r2SCAN run on monoclinic Fe2CoNiB4 in Cm (remark: doubtful) finished: electronic density of states near the Fermi level (within about 0.4 eV) = 0.385 states/eV per atom, degree of spin polarisation around E_F = -9.40 %, highest spin magnetic moment among all atomic sites = 1.446 Bohr magnetons, ΔE relative to the Amm2 configuration = -7.644 meV/atom